First-principles data

clean AlN(000-1)-(2×2) with Al adatoms, neutral B atom on Al's site, surface supercell of 1.00 nm²
functional: r2SCAN+rVV10
mean length of the B atom's bonds to the host (in an adatom's place): 1.86 Å
⟨d(B–host)⟩ for B in atomic layer 2: 1.69 angstrom
mean B–host nearest-neighbor distance in the fourth atomic layer: 1.67 angstrom
average bond length between a B atom in the sixth atomic layer and its host neighbors: 1.67 angstrom